Simulation summary

Crystal & Symmetry & System & Functional & Remark & Result \\
\hline
ordered In0.25Ga0.25Al0.5P & Cm & (010) facet, 7.9 Å slab & PBE & - & surface energy 0.74 J/m² \\
2H-Si$_{0.5}$Ge$_{0.5}$ & - & Sb$_{Ge}$, 1-in-18 replacement & optB88-vdW & doubtful: it includes the strain energy of another functional's geometry & substitution energy 1.11 eV \\
CoNiSi$_2$(001) slab & P2$_1$ & 4.4 Å thin film & PBEsol & - & work function 4.81 eV \\
TaNb2CN2 & Immm & - & PBE & - & density of states within about 0.4 eV of the Fermi level 0.430 states/eV per atom \\
ordered Mg$_{0.5}$Zn$_{0.5}$O & - & (11$\bar{2}$0) thin film, slab thickness ca. 8 Å, Miller indices {110} in the underlying cubic lattice, Ge substitution at the outermost Mg positions & PBE & - & ionization energy 5.73 eV \\
ZnGePAs(11$\bar{2}$0) slab & R3m & 3.9 Å thin film & LDA & doubtful: it includes the strain energy of another functional's geometry & surface energy 0.72 J/m² \\
ReMoW$_2$S$_8$ & - & 2D sheet & PBEsol & - & work function 4.26 eV \\
RuPt & P-6m2 & (11-20) surface, 6.8 Å film & r²SCAN+rVV10 & - & density of states within about 0.2 eV of the Fermi level 1.433 states/eV per atom \\